{"compound": "tetragonal SrY₂F₈", "space_group": "P4/mmm", "method": "PBEsol", "calculated band gap [eV]": 6.83}
{"compound": "trigonal Ti₃Ta₃C₄", "space_group": "P3m1", "method": "HSE06", "calculated band gap [eV]": 0.00}
{"compound": "trigonal Cd₅ZnS₂Te₄", "space_group": "P3m1", "method": "HSE06", "calculated band gap [eV]": 1.04}
{"compound": "TaCoPd6", "space_group": "P-6m2", "system": "on the lattice of TaNbPd6", "method": "PBEsol", "calculated band gap [eV]": 0.00}
{"compound": "C6H6In2F2O4", "space_group": "P-1", "system": "at 0.5 GPa", "method": "LDA", "calculated band gap [eV]": 3.18}
{"compound": "cubic Ba₂UMnS₆", "space_group": "Fm3̄m", "system": "+0.5% uniaxial strain parallel to [110]", "method": "PBEsol", "remark": "doubtful: the gap is so narrow that the bands may be crossed or inverted", "calculated band gap [eV]": 0.13}
{"compound": "tetragonal Co₅AlSi₄", "space_group": "P4/mmm", "method": "r²SCAN", "calculated band gap [eV]": 0.00}
{"compound": "orthorhombic Nb₄MnRu", "space_group": "Pmmn", "method": "r2SCAN-L", "calculated band gap [eV]": 0.00}
{"compound": "triclinic TaVSn₂Se₈", "space_group": "P1̄", "method": "HSE06", "calculated band gap [eV]": 0.00}
{"compound": "orthorhombic Ti₂V₄Pd₃", "space_group": "Fmm2", "system": "under +1.5% shear between [010] and [001]", "method": "HSE06", "calculated band gap [eV]": 0.00}
{"compound": "Bi2O2Se", "space_group": "I4/mmm", "system": "+1.5% shear strain between [001] and [100]", "method": "LDA (VWN)", "calculated band gap [eV]": 0.37}
{"compound": "monoclinic CuAgBiF₈", "space_group": "Cm", "method": "r²SCAN", "remark": "doubtful: the gap is so narrow that the bands may be crossed or inverted", "calculated band gap [eV]": 0.08}